formula, symmetry, method, result
BiPr2, I4/mmm, r2SCAN+rVV10, "sizes of spin moments without 4f moments (with spin-orbit coupling, Pr) 0.23 μB; net spin moment without 4f moments (with spin-orbit coupling) 0.92 μB per formula unit"
GaZn3Pd4Ba2, P-4m2, DFT (r2SCAN), interband ε2 (3 eV) 6.9; interband ε2 (5 eV) 3.6
Al2InRbCl8, R-3, r2SCAN+SOC, valence spin splitting 0.00 meV; valence spin splitting coefficient α 0.00 eV Å; conduction spin splitting 0.00 meV; conduction spin splitting coefficient α 0.00 eV Å
ScCa6S8, Fm-3m, DFT (r2SCAN), mean Bader basin volume (Ca) 13.3 Å³; mean Bader basin volume (Sc) 10.2 Å³; mean Bader basin volume (S) 33.4 Å³